First-principles data

[r2SCAN+rVV10] HfSn2O6 in No. 65: volume = 12 Å³/atom
[r2SCAN+rVV10] hafnium phosphide in No. 225: volume = 18 Å³/atom
[r2SCAN+rVV10] Cu(OH)Br in No. 61: volume = 15 Å³/atom
[r2SCAN meta-GGA] HfAlC in No. 194: volume = 14 Å³/atom